VScB4 in Pmmm, #47
functional: revPBE
density of states within about 0.4 eV of the Fermi level: 0.238 states/eV per atom